| Crystal | Space group | System | Functional | Mean outward relaxation of the nearest neighbours around the defect [Å] | max. displacement of host atoms [Å] |
|---|---|---|---|---|---|
| TiTaNb3Ru5 | Pm | neutral Ru vacancy (site 3 of 5), 30-atom cell | GGA-PBE | -0.037 | 0.117 |
| Pt3NiAl4 | R3 | neutral nickel vacancy, in-plane biaxial strain of -0.5%, (0001) orientation (pseudocubic {111}), 32-atom simulation cell | GGA-PBEsol | -0.009 | 0.052 |